reaction cod* → cyclo[CCH2CH2CHCHCH2CH2CH]* + H* on Al-terminated θ-CuAl2(001), cod: 1,5-cyclooctadiene by r2SCAN+rVV10//rev-vdW-DF2 (remark: the same calculation in rev-vdW-DF2 missed its lab check) -> barrier height from the adsorbed reactant to the transition state 1.35 eV, ETS relative to the gas-phase reactant -0.12 eV
CsCl-type NiAl Σ3 (112)[1-10] symmetric tilt boundary with Co replacing Al, 2.49 solute atoms per nm² by PBEsol + Landauer transport (remark: the same calculation in r2SCAN missed its lab check on pure metals' clean boundaries; the functionals differ widely on the added resistance; what a magnetic solute adds depends strongly on the functional; may not be converged) -> spin-up channel area-specific resistance 0.731 fΩ m², spin-down channel area-specific resistance 1.22 fΩ m²
indium gallium zinc oxide (ZnInGaO4) in R3m, no. 160, As_Zn, ordered model, charge +3, no free-carrier scattering, averaged over directions by PBEsol (partly with r2SCAN force constants) + T-matrix and Boltzmann transport (remark: the same calculation in r2SCAN missed its lab check on dopants that give free carriers; the defect's scattering is probably a little low; the real, disordered material conducts heat much less well) -> concentration of defects at which the phonon thermal conductivity at 300 K falls by 10% 2e+19 per cm³, concentration of defects at which the phonon thermal conductivity at 300 K falls by 50% 4.1e+20 per cm³
gas-phase reaction CrO2Me2 → CrO2Me + Me by PBE0-D3(BJ) -> ΔH_diss(298 K) of the bond 219.3 kJ/mol, ΔrS(298 K, 1 bar) 169 J/(mol K)
asymmetric Σ3 (55-1)//(117) tilt boundary about [1-10] in BCC Mo by DFT (r2SCAN) -> distance from the center of the largest interstitial hole to the nearest nucleus 2.13 Å
isolated neutral Mg–I atom pair, lowest electronic state found, positive if the I end is positive by scalar-relativistic r2SCAN -> permanent dipole moment (PDM) at R = 1.1 Å 2.21 D, permanent dipole moment (PDM) at R = 1.2 Å 1.86 D, permanent dipole moment (PDM) at R = 1.3 Å 1.47 D, permanent dipole moment (PDM) at R = 1.4 Å 1.07 D, permanent dipole moment (PDM) at R = 1.5 Å 0.70 D, permanent dipole moment (PDM) at R = 1.6 Å 0.38 D
wurtzite Zn0.67Mg0.33O with Be on 8.33% of the cation sites, stress-free, one quasi-random Zn28Mg16Be4O48 cell, single domain by r2SCAN+rVV10 (remark: not checked against measurements) -> elastic modulus C11 215 GPa, elastic modulus C12 124 GPa, elastic modulus C13 110 GPa, elastic modulus C33 202 GPa, elastic modulus C44 47 GPa
an adlayer of tmm on Ru(10-15), 1.35 nm² cell, tmm: trimethylenemethane by rev-vdW-DF2 (remark: lies above a mixture of thinner and denser layers in rev-vdW-DF2) -> mean energy of formation per adsorbate from CH4(g) and H2(g) at 2.2 per nm² 2.16 eV
3C-silicon carbide, As_C, charge +1 by DFT-PBEsol -> on-site IFC of As (isotropic) 24.9 eV/Å²
ReAl6 in Cmcm, no. 63, (011) top surface, current in that plane and perpendicular to [100], single crystal with fully diffuse surfaces by r2SCAN + a Boltzmann size-effect model (remark: not checked against measurements; its bulk resistivity comes from a calculation that missed its lab check) -> thin-film resistivity at 295 K and 5 nm thickness 62.7 uOhm cm, thin-film resistivity at 295 K and 10 nm thickness 51.8 uOhm cm, thin-film resistivity at 295 K and 20 nm thickness 46.2 uOhm cm
transition state for gas-phase ligand exchange between MoOCl4 and SiH2Cl2 to give MoH(O)Cl3 and SiHCl3, singlet path by ωB97X-D3(BJ) -> imaginary frequency magnitude 92 cm^-1, bond length d_Mo–Si of the additional bond between the two reacting species 3.05 Å, Mayer bond order of the extra molybdenum–silicon bond connecting the two reactant fragments 0.23, Hirshfeld charge of the first reactant fragment 0.08 e
hydrogen-passivated (2×1) reconstruction of the silicon (001) surface, outside the reaction site, reaction SnH3* → SnH* + H2(g) (elimination from an adsorbed fragment; the group's H leaves with one of its own H atoms) at the two atoms of one dimer (Ge-SnH3 and Ge-H), 2.36 nm² cell by HSE06-D3(BJ)//r2SCAN+rVV10 (remark: not checked against measurements; the surface rearranged as it relaxed) -> reaction energy including product desorption 0.70 eV, ΔE(ads. products), pre-desorption reaction energy 0.55 eV, E_des of the gaseous product 0.15 eV